Computed values

Q: What does DFT (LDA) give for PoSe₃ (Im3̄m) (remark: doubtful: the k-mesh, or the interpolation on it, may be too coarse)?
A: The density of states within about 0.4 eV of the Fermi level is 0.431 states/eV per atom.

Q: What does DFT-HSE06 give for neutral interstitial Bi (Biᵢ) in Hf₅Bi₄ (I4/m) (27-atom supercell)?
A: The density of states within about 0.4 eV of the Fermi level is 0.607 states/eV per atom.

Task: estimate the DFT-HSE06 result for the neutral Ni vacancy (V_Ni) in ZrNiInSe₃ (Cmcm) (36-atom supercell).
Answer: density of states within about 0.4 eV of the Fermi level 0.343 states/eV per atom

Q: What does r²SCAN+rVV10 give for a Mn-for-W substitution (Mn_W) in WV₂O₆ (P4₂/mnm) (sublattice concentration 1/4)?
A: The density of states within about 0.4 eV of the Fermi level is 0.365 states/eV per atom, the spin polarisation near the Fermi level is 99.12 %, the net spin moment of the cell is 17 μB and the largest spin moment on one atom is 3.701 μB.